Computed values

[RPBE] O-doped Σ5 (310)[001] symmetric tilt grain boundary in fcc Cu, number of solute atoms per unit GB area = 1.24 nm⁻² (remark: the same calculation in r2SCAN missed its lab check): segregation energy from its most stable site in bulk Cu (negative if bound) (most stable site) = -0.88 eV